DFT results

With DFT-LDA, we obtain for a neutral N vacancy (V_{N}) (site 4 of 6) in monoclinic Ga₂AlN₃ (space group #6) (48-atom cell) (remark: doubtful) a net spin magnetization integrated over the cell of 0.458 μB and a maximum atom-resolved spin moment of 0.146 μB. With DFT (PBEsol), we obtain for a S substitutional on N (S_{N}) (site 3 of 3) in alpha-P₃N₅ (space group #15) (1 in 30) a net spin magnetization integrated over the cell of 1 μB and a maximum atom-resolved spin moment of 0.131 μB.